DFT results

[PBEsol] KCl in Immm, O substituting for Cl, under -1% of biaxial strain in the (110) plane, 1 in 16: a = 4.371 angstrom, lattice parameter b = 4.399 angstrom, length of lattice vector c = 6.181 angstrom, ⟨d_NN⟩ (dopant site, 6-fold coordination) = 2.949 angstrom, lattice volume change on a per-atom basis = -1.149 %
[rev-vdW-DF2] WMoSeTe3 in P3m1, neutral Se vacancy, 24-atom cell: net spin magnetisation per cell = 0.008 μB, maximum atom-resolved spin moment = 0.002 μB
[PBE] As2CoNiSi2 in R3m, rhombohedral: volume per atom = 14.9 Å³ per atom
[PBEsol] Br3ClNa4 in P4/mmm, tetragonal, at a (001) biaxial strain of +1%: computed maximum gap around the Fermi energy = 4.232 eV, computed HOMO-LUMO gap = 4.232 eV
[PBE] CN3Nb2Ta2 in P3m1, trigonal, neutral N_C, 32-atom cell, chemical potentials of the pure elements: ΔE_f = -0.98 eV
[HSE06] STeZn2 in P3m1, trigonal, (11-20) face, film 6.1 angstroms in thickness: conduction band minimum below the vacuum level = 3.12 eV
[r2SCAN] cuprite (Cu2O): aggregate compressional wave velocity V_P = 4.698 km/s, transverse wave speed c_T in a polycrystalline solid = 1.088 km/s, Debye temperature from elastic constants = 158.3 K; vs experiment: longitudinal speed of sound = 4.5 km/s (single crystal), Debye temperature = 188 K
[MACE-MPA-0 (machine-learned potential)] AlIn2N5Sc2 in R3m, rhombohedral, Co_Al, substitution level 1/4: substitution energy E_sub = 3.53 eV